Computed values

Q: What does r2SCAN meta-GGA give for Zr12InAl3 in P4/mmm, No. 123?
A: The volume-specific absorption cross-section σ_abs/V of a small sphere in H₂O (400–700 nm) is 14 μm²/μm³ and the volume-specific absorption cross-section σ_abs/V of a small sphere in H₂O (700–1350 nm) is 4.3 μm²/μm³.